Calculated properties

rev-vdW-DF2 gives atomic F adsorbed on θ-TaN(0001), with a full layer of NH in the places of the next N (coverage 1.12 per nm²) (remark: an idealized termination; at best metastable, as a reacted form is lower in r2SCAN+rVV10; a bond of the surface opens) a closest bonding distance of adsorbate F to surface Ta of 1.94 Å.